r2SCAN+rVV10 predicts that tetragonal Ba4 Bi2 O1 in I4/mmm has a ΔE$_{f}$ of -1.73 eV/atom.
VASP (PBEsol with hybrid band edges) predicts that cubic GaN:Mg (N_Mg = 10^17 cm⁻³, T$_{growth}$ = 1050 °C, anion share = 1) has an E$_{A}$ − E$_{V}$ of 0.127 eV.
r²SCAN gives Sr$_{3}$Sc$_{2}$Ge$_{3}$O$_{12}$ garnet a calculated density of 4.82 g/cm^3, a decomposition energy ΔE$_{d}$ (compound minus competing phases) of -44 meV per atom and a cohesive energy of the solid of 5.86 eV/atom.
Our DFT code (r2SCAN) gives GaAs, doped with 10^18.07 cm⁻³ Mg, grown at 1000 °C with anion share 0.37 and 10^−4 bar of hydrogen, annealed at 600 °C a common logarithm of the number of holes per cubic centimeter of 18.03, a base-10 logarithm of the compensating charge per cubic centimeter of 12.44 and a chemical-potential supersaturation of -0.740 eV.